{"compound": "Zr3TiNb2Sn2Pb", "space_group": "Amm2", "method": "PET-OMat-S (machine-learned potential)", "bulk modulus [GPa]": 119}
{"compound": "L12 MnNi3", "space_group": "Pm-3m", "method": "GGA-PBEsol", "bulk modulus [GPa]": 202}
{"compound": "intermetallic V4Cr3Ru", "space_group": "Pmmm, #47", "method": "r²SCAN", "bulk modulus [GPa]": 248}
{"compound": "intermetallic Au4Cu", "space_group": "I4/m, #87", "method": "GGA-PBEsol", "bulk modulus [GPa]": 173}
{"compound": "intermetallic MnFe3Ni2", "space_group": "C2/m, #12", "method": "MEAM (force field)", "bulk modulus [GPa]": 169}
{"compound": "ordered Mg0.5Cd0.5O", "space_group": "Pmmn, #59", "method": "MACE-MPA-0 (machine-learned potential)", "bulk modulus [GPa]": 132}
{"compound": "Sc4Sb2PS", "space_group": "Cmmm, #65", "method": "PET-MAD-S 1.6 (machine-learned potential)", "bulk modulus [GPa]": 76}
{"compound": "intermetallic PdNi2Sn", "space_group": "P4/mmm, #123", "method": "GGA-PBEsol", "bulk modulus [GPa]": 185}
{"compound": "Mg2TeCl2", "space_group": "R-3m", "method": "rVV10", "bulk modulus [GPa]": 28}
{"compound": "Sc6Co3AsP2", "space_group": "C2", "method": "SevenNet-0 (machine-learned potential)", "bulk modulus [GPa]": 97}
{"compound": "ordered ZrSe0.5S0.5", "space_group": "Imma, #74", "method": "MACE-MPA-0 (machine-learned potential)", "bulk modulus [GPa]": 57}
{"compound": "gallium aluminum arsenide GaAl2As3", "space_group": "Cmc2_1, #36", "method": "GGA-PBEsol", "bulk modulus [GPa]": 72}
{"compound": "intermetallic Pd8Ag5Au", "space_group": "C2/m, #12", "method": "EAM (force field)", "bulk modulus [GPa]": 159}
{"compound": "TiRu4Si2Ge", "space_group": "Pmmm, #47", "method": "r²SCAN", "bulk modulus [GPa]": 255}
{"compound": "intermetallic IrRhZnAl", "space_group": "F-43m, #216", "method": "GGA-PBEsol", "bulk modulus [GPa]": 228}
{"compound": "Nb4Co3", "space_group": "P6/mmm", "method": "r²SCAN", "bulk modulus [GPa]": 220}